Task: estimate the r²SCAN+rVV10 result for atomic N adsorbed on bare RuO2(110) (coverage 0.85 per nm²) (remark: the slab's magnetism is unchecked; the slab's magnetism is probably much exaggerated; at best metastable, as a reacted form is lower in r2SCAN+rVV10).
Answer: shortest bond from adsorbate N to surface Ru 1.60 Å

Task: estimate the vdW-DF2 result for NO on 1 ML fcc-site H preadsorbed on Ru(0001) (molecularly adsorbed at 0.99 per nm²) (remark: a bond of the surface opens).
Answer: shortest bond from adsorbate N to surface Ru 2.10 Å

Task: estimate the vdW-DF2 result for adsorbed N atom on the bare (110) surface of RuAl (adsorbate loading of 1.00 per nm²).
Answer: shortest bond from adsorbate N to surface Ru 1.91 Å